Calculated properties

Calculations on the band of the Si-O stretch of O bonded to Si and Y (the higher in wavenumber of 2 such; one mode per cell) at the reacting site before the step Y-O-H* + HfCl4 → Y-O-HfCl3* + HCl (earlier: YCp3 binds at O-H and loses Cp as CpH, then H2O replaces the grafted group's Cp with OH, releasing CpH (twice)) on α-cristobalite SiO2(101) with 4.9 single silanols per nm² (1.6 nm² cell) with r2SCAN+rVV10 (remark: one OH had gained or lost an atom beforehand, which the equation doesn't show; noisy force constants) yield an interatomic force constant along the bond axis, from the Cartesian Hessian of 32.3 eV/Å² and an assigned motion's contribution to the vibrational band of 77 %.